Simulation summary

DFT (r2SCAN) predicts that the (11-20) surface of rhombohedral Ge3C (R-3m) (thickness t = 5.4 Å) has a mean distance to the nearest neighbour of 2.021 Å, a distance between the film's outermost nuclei of 4.851 Å and a shortest distance between two atoms of 1.510 Å.
DFT (r2SCAN) gives the (110) surface of Hf2InB2 (Cmmm) (9.1 Å film) a mean distance to the nearest neighbour of 2.265 Å, a distance between the film's outermost nuclei of 8.164 Å and a shortest distance between two atoms of 1.697 Å.
DFT (r2SCAN) gives the (100) surface of tetragonal VSiSb (P4/nmm) (thickness t = 8.8 Å) a mean distance to the nearest neighbour of 2.575 Å, a distance between the film's outermost nuclei of 7.332 Å and a shortest distance between two atoms of 2.473 Å.
DFT (r2SCAN) gives the (110) surface of cubic intermetallic NiCuAl2 (Fm-3m) (thickness t = 6.2 Å) a mean distance to the nearest neighbour of 2.483 Å, a distance between the film's outermost nuclei of 4.262 Å and a shortest distance between two atoms of 2.428 Å.
DFT-PBEsol predicts that the (11-20) surface of rhombohedral cesium rhenium fluoride (CsReF6) (R-3) (thickness t = 4.0 Å) has a mean distance to the nearest neighbour of 2.034 Å, a distance between the film's outermost nuclei of 2.658 Å and a shortest distance between two atoms of 1.875 Å.
hybrid DFT (HSE06) predicts that the (001) surface of KCN (Pmmn) (10.5 Å film) has a mean distance to the nearest neighbour of 1.707 Å, a distance between the film's outermost nuclei of 8.787 Å and a shortest distance between two atoms of 1.166 Å.
HSE06+D3 predicts that a two-dimensional (2D) nanosheet of monoclinic Hf4ZrS5Se5 (Cm) (2 layers thick) has a mean distance to the nearest neighbour of 2.577 Å, a height between the outermost atoms of 9.214 Å and a mean spacing of the layers of 6.194 Å.
r²SCAN+D3(BJ) predicts that a two-dimensional (2D) nanosheet of monoclinic tantalum titanium tin selenide (TaTi2Sn2Se10) (C2/m) (2 layers thick) has a mean distance to the nearest neighbour of 2.551 Å, a height between the outermost atoms of 9.259 Å and a mean spacing of the layers of 6.131 Å.
DFT (r2SCAN) predicts that the (100) surface of tetragonal intermetallic HfCo2Al5 (I4/mmm) (thickness t = 3.9 Å) has a mean distance to the nearest neighbour of 2.439 Å, a distance between the film's outermost nuclei of 2.105 Å and a shortest distance between two atoms of 2.336 Å.
hybrid DFT (HSE06) gives the (010) surface of orthorhombic Pb3SeTe2 (Pmmn) (thickness t = 9.5 Å) a mean distance to the nearest neighbour of 3.041 Å, a distance between the film's outermost nuclei of 6.443 Å and a shortest distance between two atoms of 2.928 Å.
hybrid DFT (HSE06) gives the (001) surface of Fr4RbBr5 (Immm) (12.8 Å film) a mean distance to the nearest neighbour of 3.635 Å, a distance between the film's outermost nuclei of 10.34 Å and a shortest distance between two atoms of 3.591 Å.
DFT (r2SCAN) predicts that the (100) surface of tetragonal tantalum niobium silicide (TaNb2Si2) (P4/mbm) (thickness t = 6.7 Å) has a mean distance to the nearest neighbour of 2.538 Å, a distance between the film's outermost nuclei of 5.217 Å and a shortest distance between two atoms of 2.454 Å.